{"compound": "bare Si(001) slab with the (2×1) reconstruction", "system": "gain peak (mostly the Ge-H stretch of GeH bonded to three Si) in the infrared difference spectrum (after less before, reacting groups only, field normal to the surface, 20 cm-1 line width) of the step AsH3(g) → AsH2* + H* (at the two atoms of one dimer (bare Si and bare Ge)), 2.4 nm² cell", "method": "r2SCAN+rVV10", "remark": "the product may have lower forms", "harmonic wavenumber [cm-1]": 2081}
{"compound": "(-111) facet of monoclinic HfO2 hydroxylated to 2.3 terminal and 2.3 bridging OH sites per nm²", "system": "gain peak (mostly the wag of CH2 bonded to C and S) in the infrared difference spectrum (after less before, reacting groups only, field normal to the surface, 20 cm-1 line width) of the step OH* + EtSH → SEt* + H2O, 1.3 nm² cell", "method": "r2SCAN+rVV10", "remark": "such values missed their lab check in r2SCAN+rVV10; the product may have lower forms", "harmonic wavenumber [cm-1]": 1279}
{"compound": "α-cristobalite SiO2(101) with 4.9 single silanols per nm²", "system": "band of the antisymmetric C-H stretch of CH3 bonded to Si (4 modes per cell) at the reacting site after the step O-H* + SiMe2(NMe2)2 → O-SiMe2(NMe2)* + HNMe2, 1.6 nm² cell", "method": "rev-vdW-DF2", "remark": "such values missed their lab check in r2SCAN+rVV10; the product may have lower forms", "harmonic wavenumber (intensity-weighted mean) [cm-1]": 3016}
{"compound": "β-Si3N4(0001) with NH2 and NH coverages of 6.0 and 6.0 nm⁻²", "system": "band of the antisymmetric Si-C stretch of CH3 bonded to Si (mixed with the rock of CH3 bonded to Si; skeletal bend at Si bonded to two C, Cl and N; one mode per cell) at the reacting site after the step N-H* + SiMe3Cl → N-SiMe2Cl* + CH4, 1.5 nm² cell", "method": "HSE06-D3(BJ)", "remark": "such values missed their lab check in r2SCAN+rVV10; the product may have lower forms", "harmonic wavenumber [cm-1]": 807}